tetragonal SrTiO3, substitutional iridium on the titanium site, charge 0, spin 1/2, about C1 symmetry, nucleus: Ir with 6 O at 1.95 to 2.01 Å, part of the defect and with the most spin
functional: DD-PBE0 on HSE06 geometries
remark: transition-metal guests' couplings missed their lab check; some of the distortion may be the host's own; the orbital term is left out, and may be large; the isotropic part lacks core polarization
anisotropic ¹⁹³Ir hyperfine constant b (A∥ = a + 2b): -21.1 MHz

monoclinic ZrO2 (P2_1/c), substitutional iridium on the zirconium site, charge +1, spin 1, about C1 symmetry, nucleus: Ir with 6 O at 1.85 to 2.05 Å, part of the defect and with the most spin
functional: DFT-HSE06
remark: transition-metal guests' couplings missed their lab check; the ground state is unsure; the orbital term is left out, and may be large; the isotropic part lacks core polarization; in a test radical the isotropic part was over 25% off the all-electron value
anisotropic ¹⁹³Ir hyperfine constant b (A∥ = a + 2b): 11.8 MHz

rutile TiO2 (P4_2/mnm), substitutional iridium on the titanium site, charge 0, spin 1/2, about C2h symmetry, nucleus: Ir with 6 O at 1.96 to 2.02 Å, part of the defect and with the most spin
functional: DFT-HSE06
remark: transition-metal guests' couplings missed their lab check; the orbital term is left out, and may be large; the isotropic part lacks core polarization; in a test radical the isotropic part was over 25% off the all-electron value
anisotropic ¹⁹³Ir hyperfine constant b (A∥ = a + 2b): -21.4 MHz

c-In2O3, substitutional iridium on the indium site, charge +1, spin 1/2, on the In site with 6 O at a mean 2.18 Å, about Ci symmetry, nucleus: Ir with 6 O at 2.00 to 2.06 Å, part of the defect and with the most spin
functional: DFT-HSE06
remark: transition-metal guests' couplings missed their lab check; the orbital term is left out, and may be large; the isotropic part lacks core polarization; in a test radical the isotropic part was over 25% off the all-electron value
anisotropic ¹⁹³Ir hyperfine constant b (A∥ = a + 2b): -23.7 MHz

wurtzite GaN (P63mc), Ir on Ga's site, charge +1, spin 1/2, about Cs symmetry, nucleus: Ir with 4 N at 1.97 to 2.00 Å, part of the defect and with the most spin
functional: PBEsol on HSE06 geometries
remark: transition-metal guests' couplings missed their lab check; the orbital term is left out, and may be large; the isotropic part lacks core polarization
anisotropic ¹⁹³Ir hyperfine constant b (A∥ = a + 2b): 23.3 MHz